- cubic Mg-Au-Ga compound Mg2AuGa [Fm-3m]: DFT (r2SCAN) density 7.32 g/cm³, cohesive energy 2.78 eV/atom, states at Fermi level 0.311 per eV per atom
- trigonal rubidium cerium nickel arsenide (RbCeNi2As2) [P-3m1]: DFT-PBEsol phonon-limited resistivity at 300 K 33 μΩ cm
- orthorhombic lithium calcium nitride (LiCaN) [Pnma]: DFT (r2SCAN) share of the heat-carrying phonons' scattering that is by four-phonon collisions at 300 K by the Boltzmann equation in r2SCAN 3 %
- cubic Pd-Fe-Sn compound Pd2FeSn [Fm-3m]: DFT (r2SCAN) (remark: the magnetic order is undecided) net moment 0.8 μB/atom